First-principles data

With r²SCAN, we obtain for Lu$_8$Os$_3$O$_{12}$F$_{24}$ [P$\bar{4}$m2] a magnetic moment per atom of 0.00 μB per atom. Calculations on RbSrPSe2S2 [Pnma] with r²SCAN+rVV10 yield a magnetic moment per atom of 0.00 μB per atom. With r²SCAN, we obtain for La$_2$NiAuSn$_2$ [P3m1] a magnetic moment per atom of 0.00 μB per atom. With r²SCAN, we obtain for MgHfS$_2$ [P6$_3$/mmc] a magnetic moment per atom of 0.00 μB per atom. Calculations on TiGaAl [I4$_1$/amd] with r²SCAN yield a magnetic moment per atom of 0.00 μB per atom. Calculations on Na$_2$Zn$_2$AsP [P4mm] with r²SCAN yield a magnetic moment per atom of 0.00 μB per atom. Calculations on inverse perovskite Sc$_3$InN with GGA-PBEsol yield a magnetic moment per atom of 0.00 μB per atom. With r²SCAN+rVV10, we obtain for Li$_3$NbOCl$_5$ [Cmmm] a magnetic moment per atom of 0.00 μB per atom. With r²SCAN, we obtain for NaW$_2$O$_6$F [Imma] a magnetic moment per atom of 0.00 μB per atom. With r²SCAN, we obtain for TaIr$_2$B$_2$ [Cc] a magnetic moment per atom of 0.00 μB per atom. With r²SCAN+rVV10, we obtain for LiZnBO$_3$ [P$\bar{1}$] a magnetic moment per atom of 0.00 μB per atom. With r²SCAN, we obtain for Lu2InGa3O9 [P63cm] a magnetic moment per atom of 0.00 μB per atom. Calculations on calcium metaborate (CaB$_2$O$_4$) [C2/c] with r²SCAN yield a magnetic moment per atom of 0.00 μB per atom. With r²SCAN, we obtain for LiAgBr$_2$ [R$\bar{3}$m] a magnetic moment per atom of 0.00 μB per atom. Calculations on CaNi$_5$ [P6/mmm] with r²SCAN yield a magnetic moment per atom of 0.43 μB per atom. Calculations on Li$_2$HgI$_4$ [Pmm2] with HSE yield a magnetic moment per atom of 0.00 μB per atom. With r²SCAN, we obtain for ZrNbMo$_4$ [P4/mmm] a magnetic moment per atom of 0.00 μB per atom. Calculations on TmPt$_2$B [P6$_2$22] with r²SCAN (remark: 4f moments left out) yield a magnetic moment per atom of 0.00 μB per atom. With r²SCAN+rVV10, we obtain for BaSrTh$_2$N$_4$ [P$\bar{6}$m2] a magnetic moment per atom of 0.00 μB per atom. Calculations on LiAlGe$_2$As$_4$ [I$\bar{4}$] with r²SCAN+rVV10 yield a magnetic moment per atom of 0.00 μB per atom. Calculations on LaAg$_2$Al$_3$ [P6/mmm] with GGA-PBE yield a magnetic moment per atom of 0.00 μB per atom. With r²SCAN, we obtain for Lu$_2$YS$_4$ [Cmmm] a magnetic moment per atom of 0.00 μB per atom. Calculations on NiCuZn [I4mm] with r²SCAN yield a magnetic moment per atom of 0.00 μB per atom. With r²SCAN+rVV10, we obtain for Re$_3$SnSbAs$_5$ [Cmce] a magnetic moment per atom of 0.00 μB per atom. With GGA-PBEsol, we obtain for niobium dioxide (NbO$_2$) [Pbcn] a magnetic moment per atom of 0.00 μB per atom. With r²SCAN, we obtain for zinc selenocyanate (Zn(SeCN)$_2$) [I$\bar{4}$] a magnetic moment per atom of 0.00 μB per atom. Calculations on Th$_2$GeO$_2$ [I4/mmm] with r²SCAN yield a magnetic moment per atom of 0.00 μB per atom. With r²SCAN, we obtain for HfGeAs [P4/nmm] a magnetic moment per atom of 0.00 μB per atom. Calculations on Nb4NiB [P4/mcc] with r²SCAN+rVV10 yield a magnetic moment per atom of 0.00 μB per atom. With r²SCAN, we obtain for Ba$_5$Nd$_6$O$_5$(BO$_3$)$_6$ [R3m] (remark: 4f moments left out) a magnetic moment per atom of 0.00 μB per atom. With r²SCAN, we obtain for zinc-blende ZnS [F$\bar{4}$3m] a magnetic moment per atom of 0.00 μB per atom. With r²SCAN, we obtain for CsCd2 [Cmcm] a magnetic moment per atom of 0.00 μB per atom.